With PBEsol, we obtain for MgCd₃Zn₄O₈ [R3̄m] an energy of mixing from MgZnO2 and CdZnO2 in the R-3m structure of 29.80 meV/atom.